Calculated properties

[EAM (force field)] W5Ta (P4/mmm), -1% biaxial strain in the (001) plane: energy relative to the unstrained cell = 4.950 meV/atom, mean in-plane stress, positive in tension = -4.930 GPa
[PET-OMat-S (machine-learned potential)] Rb3RhO4 (I4/mmm), -3% uniaxial strain along [100], other dimensions held: energy relative to the unstrained cell = 4.598 meV/atom, uniaxial stress, positive in tension = -2.447 GPa
[PBEsol] tetragonal Ti₂MnIr₂PdAl₂ (P-4m2), +2.4% biaxial strain in the (001) plane (remark: doubtful): energy relative to the unstrained cell = 11.01 meV/atom
[SevenNet-0+D3(BJ) (machine-learned potential)] tetragonal Cu₂GaAlS₄ (I-4), -3% uniaxial strain along [110]: energy relative to the unstrained cell = 4.215 meV/atom, uniaxial stress, positive in tension = -2.477 GPa
[PET-OMat-S (machine-learned potential)] hexagonal Ta₂Nb₂MoP₅ (P-6m2), -1.5% uniaxial strain along [11-20]: energy relative to the unstrained cell = 2.269 meV/atom, uniaxial stress, positive in tension = -3.248 GPa
[PET-OMAD-S (machine-learned potential)] Al2Ti2O7 (C2/c), +2.25% uniaxial strain along [001]: energy relative to the unstrained cell = 0.080 meV/atom, uniaxial stress, positive in tension = -0.057 GPa
[r²SCAN] orthorhombic Hg₅STe₄ (Imm2), +3% biaxial strain in the (010) plane, other dimensions held: energy relative to the unstrained cell = 16.48 meV/atom, mean in-plane stress, positive in tension = 2.470 GPa
[LDA+SOC] cubic Mg₆SnSiNF (F-43m), -2.4% uniaxial strain along [111], other dimensions held: energy relative to the unstrained cell = 4.002 meV/atom, uniaxial stress, positive in tension = -3.503 GPa
[PBEsol] AgGaTe2 (I-42d), +1.5% biaxial strain in the (001) plane, other dimensions held: energy relative to the unstrained cell = 4.037 meV/atom, mean in-plane stress, positive in tension = 1.519 GPa
[PET-MAD-S 1.6 (machine-learned potential)] monoclinic Co₃Ir₂Si₅ (C2/m), -0.8% uniaxial strain along [100]: energy relative to the unstrained cell = 0.542 meV/atom, uniaxial stress, positive in tension = -1.648 GPa
[CHGNet 0.3.0 (machine-learned potential)] ScP (P-6m2), -1.5% uniaxial strain along [11-20]: energy relative to the unstrained cell = 1.245 meV/atom, uniaxial stress, positive in tension = -1.316 GPa
[r²SCAN] TlCu2InCl6 (R-3), -1.5% uniaxial strain along [11-20]: energy relative to the unstrained cell = 0.255 meV/atom, uniaxial stress, positive in tension = -0.157 GPa